Computed values

Calculations on the (001) face of monoclinic Ba$_2$In$_2$O$_5$ (space group C2/m, monoclinic) (slab thickness = 17.8 Å) with DFT-PBEsol yield a specific surface energy of 1.0 J m⁻².
Calculations on the (110) surface of BaPdCuGa2 (space group P4/nmm) (10.9 Å film) with hybrid DFT (HSE06) (remark: doubtful: it includes the strain energy of another functional's geometry) yield a specific surface energy of 0.8 J m⁻².
With hybrid DFT (HSE06), we obtain for the (010) face of monoclinic Fe$_3$Si$_4$ (space group C2/m, monoclinic) (slab thickness = 9.0 Å) (remark: doubtful: it includes the strain energy of another functional's geometry) a specific surface energy of 1.6 J m⁻².
With DFT (LDA), we obtain for the (101) surface of Ni5Cu (space group P4/mmm) (4.8 Å film) (remark: doubtful: it includes the strain energy of another functional's geometry) a specific surface energy of 3.2 J m⁻².
With DFT-PBEsol, we obtain for the (10$\bar{1}$1) face of rhombohedral Ni$_3$Sn$_4$ (space group R$\bar{3}$m, rhombohedral) (slab thickness = 10.5 Å) a specific surface energy of 1.1 J m⁻².
Calculations on the (001) surface of NiBi2O6 (space group P42/mnm) (4.9 Å film) with PET-OMat-S (machine-learned potential) yield a specific surface energy of 1.6 J m⁻².
Calculations on the (100) face of tetragonal CaRh$_2$GeP (space group I4mm, tetragonal) (slab thickness = 10.1 Å) with DFT-PBEsol yield a specific surface energy of 1.5 J m⁻².
Calculations on the (100) surface of Ca2ZrO4 (space group Pbam) (14.2 Å film) with DFT (r2SCAN) yield a specific surface energy of 1.5 J m⁻².
With DFT (r2SCAN), we obtain for the (100) face of tetragonal Ta$_4$N$_5$ (space group I4/m, tetragonal) (slab thickness = 13.6 Å) a specific surface energy of 2.3 J m⁻².
Calculations on the (100) face of monoclinic BaCaCuO$_3$ (space group C2/m, monoclinic) (slab thickness = 6.2 Å) with DFT (r2SCAN) yield a specific surface energy of 0.6 J m⁻².
Calculations on the (11$\bar{2}$0) face of rhombohedral ScZrN$_2$ (space group R$\bar{3}$m, rhombohedral) (slab thickness = 6.4 Å) with DFT (r2SCAN) yield a specific surface energy of 3.0 J m⁻².
With DFT-PBEsol, we obtain for the (010) face of monoclinic MgSn$_5$Te$_6$ (space group C2/m, monoclinic) (slab thickness = 6.6 Å) a specific surface energy of 0.5 J m⁻².
Calculations on the (11-20) surface of BaCaAu2As2 (space group P-3m1) (6.7 Å film) with optB88-vdW (remark: doubtful: it includes the strain energy of another functional's geometry) yield a specific surface energy of 0.9 J m⁻².
Calculations on the (111) face of cubic Ca$_2$RuH$_6$ (space group Fm$\bar{3}$m, cubic) (slab thickness = 12.3 Å) with hybrid DFT (HSE06) yield a specific surface energy of 0.6 J m⁻².
Calculations on the (110) face of tetragonal ZrNi$_5$Al$_4$ (space group P4/mmm, tetragonal) (slab thickness = 8.2 Å) with DFT (r2SCAN) yield a specific surface energy of 1.7 J m⁻².
Calculations on the (11$\bar{2}$0) face of hexagonal ordered Mg$_2$PdGa$_{0.5}$Al$_{0.5}$ (space group P$\bar{6}$m2, hexagonal) (slab thickness = 10.9 Å) with PET-OMAD-S (machine-learned potential) yield a specific surface energy of 1.1 J m⁻².
With hybrid DFT (HSE06), we obtain for the (001) surface of V2Pd5 (space group C2/c) (7.0 Å film) (remark: doubtful: it includes the strain energy of another functional's geometry) a specific surface energy of 1.6 J m⁻².
Calculations on the (100) surface of Nb8Mn (space group I4/mmm) (4.8 Å film) with DFT (r2SCAN) yield a specific surface energy of 2.5 J m⁻².
Calculations on the (100) face of tetragonal Fe$_2$CoPt (space group I$\bar{4}$m2, tetragonal) (slab thickness = 3.6 Å) with hybrid DFT (HSE06) (remark: doubtful: it includes the strain energy of another functional's geometry) yield a specific surface energy of 1.9 J m⁻².
Calculations on the (100) face of tetragonal ZrRu$_2$Si$_2$ (space group I4/mmm, tetragonal) (slab thickness = 4.1 Å) with DFT-PBEsol yield a specific surface energy of 2.5 J m⁻².
With DFT (r2SCAN), we obtain for the (11$\bar{2}$0) face of rhombohedral Ag$_4$Al$_3$ (space group R$\bar{3}$m, rhombohedral) (slab thickness = 5.8 Å) a specific surface energy of 1.0 J m⁻².
With r2SCAN+SOC, we obtain for the (110) face of cubic ThIrBi (space group F$\bar{4}$3m, cubic) (slab thickness = 7.2 Å) a specific surface energy of 1.1 J m⁻².
With DFT-PBEsol, we obtain for the (0001) surface of TaSn2 (space group P6222) (9.8 Å film) a specific surface energy of 1.4 J m⁻².
Calculations on the (010) face of orthorhombic ScGa$_2$N$_3$ (space group Cmc2$_1$, orthorhombic) (slab thickness = 8.6 Å) with PET-OMat-S (machine-learned potential) yield a specific surface energy of 1.4 J m⁻².